DD-PBE0 on HSE06 geometries predicts that Mg on Si's site next to interstitial O in 4H-SiC [P63mc] (4H polytype, charge +1, spin 1/2, on the quasi-cubic site of Si, about C1 symmetry, nucleus: C with 3 Si at 1.82 to 1.83 Å and 1 Mg at 2.02 Å, 3.52 Å from the atom with the most spin) has an isotropic ¹³C hyperfine coupling constant of 7.77 MHz, a b(¹³C) (where A∥ = a + 2b) of 10.1 MHz and a net unpaired spin inside the atomic Voronoi polyhedron of 0.099 electrons.